DFT results

* Zr₃NbHf₂GeSi₂ in Amm2, No. 38: DFT-HSE06 (remark: doubtful: the cell and its end members may not have kept one structure) formation energy referenced to the P-62m phases of Hf₃Zr₃GeSi₂ and Nb₃Zr₃GeSi₂ -14.01 meV/atom
* Zr₃Nb₂HfGeSi₂ in Amm2, No. 38: optB88-vdW (remark: doubtful: it includes the strain energy of another functional's geometry) formation energy referenced to the P-62m phases of Hf₃Zr₃GeSi₂ and Nb₃Zr₃GeSi₂ -8.059 meV/atom